Simulation summary

formula	case	functional	remark	average Cu-Cu distance [angstrom]	⟨d(Cu–Zr)⟩ [angstrom]	average Zr-Zr distance [angstrom]
non-crystalline Cu50Zr50	spin-degenerate, interatomic distances up to the covalent bond length sum rA + rB plus 0.45 Å	r2SCAN meta-GGA	a learned potential made the glass	2.60	2.89	3.31